{"formula": "ordered Cd0.5Hg0.25Zn0.25S", "sg": "Pm", "xc": "r2SCAN", "directionally averaged hole effective mass (harmonic mean) [m0]": 0.363}
{"formula": "alpha-cadmium diphosphide", "xc": "GLLB-SC", "directionally averaged hole effective mass (harmonic mean) [m0]": 0.591}
{"formula": "PbHg2SeTe2", "sg": "Cm", "xc": "r2SCAN", "directionally averaged hole effective mass (harmonic mean) [m0]": 0.634}
{"formula": "B6As5Sb", "sg": "Cm", "case": "+2% biaxial strain in the (001) plane", "xc": "GLLB-SC", "directionally averaged hole effective mass (harmonic mean) [m0]": 0.230}